Within r2SCAN+rVV10, BiO(IO3) (space group Pca2_1, orthorhombic) is found to have a m_e* of 0.49 m0.

Within DFT (r2SCAN), K3Mg2NpS6 (space group C2/m, monoclinic) is found to have a m_e* of 7.30 m0.

CsPbAsCl6 (space group P312, trigonal) was studied in r2SCAN+rVV10, where its m_e* equals 1.10 m0.

Within DFT (r2SCAN), RbBa2PtO4 (space group I4/mmm, tetragonal) is found to have a m_e* of 6.50 m0.

Within DFT (r2SCAN), Ti3O3N2 (space group Cmc2_1, orthorhombic) is found to have a m_e* of 1.60 m0.

Ba6BiSb2P (space group P21/c) was studied in r2SCAN+rVV10, where its m_e* equals 0.29 m0.

Zn2MoO4(SeO3) (space group P2_1, monoclinic) was studied in DFT (r2SCAN), where its m_e* equals 4.50 m0.

Tl2Hg(SeO3)2 (space group R-3m, rhombohedral) was studied in DFT (r2SCAN), where its m_e* equals 0.76 m0.

Within DFT (r2SCAN), La13Gd3O24 (space group P1, triclinic) is found to have a m_e* of 0.74 m0.

Within DFT (r2SCAN), Zn2PtO4 (space group P4_322, tetragonal) is found to have a m_e* of 1.00 m0.

Within DFT (r2SCAN), Ba2NdAlO5 (space group P21) is found to have a m_e* of 0.57 m0.

Within DFT (r2SCAN), AgAlF5 (space group Immm) is found to have a m_e* of 8.10 m0.

Rb2InP2S7 (space group C2/m, monoclinic) was studied in r2SCAN+rVV10, where its m_e* equals 1.00 m0.

Within DFT (r2SCAN), Na4Y3CrS8 (space group R-3m) is found to have a m_e* of 1.20 m0.

Within DFT (r2SCAN), K2Np3O8(SeO3)2 (space group P-1, triclinic) is found to have a m_e* of 32.00 m0.

Mn5Ti(PO4)6 (space group P1, triclinic) was studied in r2SCAN+U, where its m_e* equals 1.30 m0.